Calculated properties

formula  space group  system  method  remark  ΔE_sub [eV]
Sc2In3Ga3N8  P3m1, #156  substitutional silicon impurity at the gallium site (site 1 of 3), site fraction 1/12  PET-MAD-S 1.6 (machine-learned potential)  -  -1.1
Co2Pt3Ni4  C2/m, #12  substitutional silver impurity at the platinum site (next to 3 Co, 7 Ni and 2 Pt), site fraction 1/12  rMS-RPBEl  doubtful: it includes the strain energy of another functional's geometry  1.1
La2ScPd4Sb3  C222, #21  substitutional strontium impurity at the lanthanum site, site fraction 1/6  DFT-PBEsol  -  0.5
Pd6Sn2P  P31m, #157  substitutional arsenic impurity at the tin site, site fraction 1/12  DFT-PBEsol  -  0.8
Nb3GaC2  P63/mmc  Zr substituting for Nb (3-fold site), 1 in 24  r2SCAN+SOC  doubtful: it includes the strain energy of another functional's geometry  -0.4
Mo2Ir3Rh3  P-6m2  Cu substituting for Ir, 1 in 9  DFT-HSE06  doubtful: it includes the strain energy of another functional's geometry  1.2
YPt6Ga  P4/mmm, #123  substitutional lithium impurity at the gallium site, site fraction 1/4  DFT-HSE06  doubtful: it includes the strain energy of another functional's geometry  0.8
BeHg3Te4  P-43m, #215  substitutional aluminum impurity at the mercury site, site fraction 1/12  DFT-r2SCAN  doubtful: two programs disagree under PBEsol  -0.4